Be2SnPbPAs3 (space group P1); optB88-vdW (remark: doubtful: it includes the strain energy of another functional's geometry); energy of mixing ΔE_mix (reference states: Be2Sn2PAs3 and Be2Pb2PAs3, both in space group C2) 1.569 meV/atom